Compound; Space group; Case; experiment; Functional; Remark; Result
Hf26Ru27Cu; Pm-3m, #221; no spin; -; r2SCAN; -; volume 16.7 Å³ per atom
spinel NiCo2S4; -; -; -; r2SCAN; -; net magnetic moment 0.00 μB per atom
CuMnPO4; Cmcm, #63; -; -; r²SCAN+U; -; formation energy -1.99 eV per atom
SrSc7In7SnF48; P1, #1; -; -; r²SCAN0; -; calculated band gap 8.84 eV
BiScHfGeSe6; Pmn21; -; -; r²SCAN+D4; -; formation energy -1.09 eV per atom
SrPa2O6; Immm, #71; -; -; r2SCAN; -; formation energy -3.83 eV per atom
MnMoO4; C2/m, #12; -; density = 4.05 g/cm³ (monoclinic, 298 K); r²SCAN+U; -; "density 4.44 g/cm³; energy above competing phases 28 meV/atom"
BaCuSi; P63/mmc, #194; (10-13) slab; -; r²SCAN+rVV10; -; work function 2.62 eV
KCo4Ga5; P4/nmm, #129; -; -; r²SCAN+rVV10; -; net magnetic moment 0.00 μB per atom
Ba25TiF54; P1, #1; -; -; r2SCAN; -; net magnetic moment 0.00 μB per atom
Sc8ThGe2S8; P2/m, #10; -; -; r2SCAN; -; volume 20.3 Å³ per atom
Ra3Ba4O2(O2)5; I4/mmm, #139; (001) slab; -; r2SCAN; -; "semilocal ionisation energy 1.25 eV; semilocal electron affinity -0.51 eV"
ZnAlSbTe; R3m; (11-20) surface, slab: large; -; the study of adsorption in HSE06+D4 (starting from r²SCAN's structures); -; adsorption energy of NH3 by HSE06+D4 -1.60 eV
Cs2MgTiO4; Pca21, #29; -; -; HSE06; -; calculated least direct gap 5.99 eV
Zr4Se7S; P3m1, #156; -; -; r²SCAN+rVV10; -; "density 5.19 g/cm³; energy above competing phases 1 meV/atom; cohesive energy 5.42 eV/atom"
CuMg23Cd7GaO32; Cm, #8; -; -; r²SCANh; -; formation energy -2.40 eV per atom
HfAuIn; F-43m, #216; -; -; r2SCAN; -; volume 22.1 Å³ per atom
La2Be2O5; C2/c, #15; (11-2) slab; -; r2SCAN; may be polar; surface energy 1.23 J/m²
Ba2WRe2O12; P-1, #2; -; -; r2SCAN; -; "density 5.50 g/cm³; energy above competing phases 26 meV/atom; cohesive energy 6.02 eV/atom"
ScRu2Si2; I4/mmm, #139; -; -; r²SCAN+rVV10; -; bulk modulus 179 GPa
Sc3As5O12; I-43m, #217; -; -; HSE06; -; calculated band gap 4.29 eV
Bi3Mn2SbSeS7; P21/m; -; -; r²SCAN+rVV10; -; formation energy -0.59 eV per atom
Ag4TiSn3Te8; R-3m, #166; (01-12) slab, slab: large; -; the study of adsorption in BEEF-vdW (on RPBE's structures); -; spread of the adsorption energy of CO over BEEF-vdW's ensemble 0.14 eV
Hf10Ga3Ge4; P31m, #157; -; -; a learned potential, on a structure that the potential relaxed and DFT didn't; -; "volume by a learned potential, on a structure that it relaxed and DFT didn't 18.99 Å³ per atom; formation energy by a learned potential, on a structure that it relaxed and DFT didn't -0.648 eV per atom; energy above rivals by a learned potential, on a structure that it relaxed and DFT didn't 47 meV per atom"
CoNi2; Immm, #71; -; -; r2SCAN; -; "density 9.26 g/cm³; energy above competing phases 6 meV/atom; cohesive energy 4.66 eV/atom; states at Fermi level 0.74 per eV per atom"
Rb4Nb4SbO6(B2O5)3(BO3); P1; (100) surface; -; r2SCAN; -; surface energy 0.30 J/m²
CaLaSbO; P4/nmm, #129; -; -; r²SCAN+rVV10; -; formation energy -2.38 eV per atom
Heusler Ru2TiAl; Fm-3m, #225; neutral missing ruthenium atom (v_Ru); -; r2SCAN; -; change of the net moment by a vacancy 0.00 μB
Nb5V7O30; Pm; -; -; r²SCAN+rVV10; -; volume 12.8 Å³ per atom
Li3Cd2SbO6; C2/m, #12; -; -; DD-r²SCANH with spin-orbit coupling; -; calculated band gap 4.75 eV
Ba3Ga3VSi2O14; P321; -; -; PBEsol; -; "density 5.03 g/cm³; energy above competing phases 47 meV/atom"
Sm2MgHfO6; P21/c, #14; -; -; r2SCAN; without LO-TO splitting; highest zone-center phonon frequency 693 cm⁻¹